DFT results

crystal & symmetry & system & theory & remark & result \\
\hline
alpha-Al2O3 & R-3c & Zn on Al's site next to interstitial Cu, charge +1, spin 1/2, about C1 symmetry, nucleus: O with 3 Al at 1.85 to 2.03 Å, 1 Cu at 1.96 Å and 1 Zn at 2.13 Å, 1.96 Å from the atom with the most spin & hybrid DFT (HSE06) & the sign means little, as η is near 1 & ¹⁷O quadrupole coupling constant -1.75 MHz; asymmetry of the EFG tensor 0.97 \\
monoclinic ZrO2 & P21/c & Be on Zr's site, charge -1, spin 1/2, about C1 symmetry, nucleus: O with 3 Zr at 2.12 to 2.27 Å and 1 O at 2.19 Å, with the most spin & r²SCAN on HSE06 geometries & this charge is never the stable one & ¹⁷O quadrupole coupling constant -9.70 MHz; integrated spin magnetization in the atom's Voronoi volume 0.609 electrons \\
baddeleyite-type hafnium oxide & - & (C$_\text{O}$ + Nb$_\text{Hf}$) complex, charge -2, spin 1/2, on the O site with 4 Hf at a mean 2.20 Å, about C1 symmetry, nucleus: O with 2 Hf at 2.03 to 2.09 Å and 1 Nb at 2.10 Å, 2.1 Å from the atom with the most spin & hybrid DFT (HSE06) & the sign means little, as η is near 1 & ¹⁷O quadrupole coupling constant -1.51 MHz; asymmetry of the EFG tensor 0.92 \\
HfZrO4 & Pc & Sc on Hf's site next to Y on Zr's site, polar orthorhombic phase, Hf and Zr in alternate (001) planes, charge -1, spin 1/2, about C1 symmetry, nucleus: O with 1 Hf at 2.04 Å, 1 Sc at 2.16 Å and 1 Zr at 2.16 Å, 2.73 Å from the atom with the most spin & r²SCAN on HSE06 geometries & this charge is never the stable one; the sign means little, as η is near 1 & ¹⁷O quadrupole coupling constant 0.80 MHz \\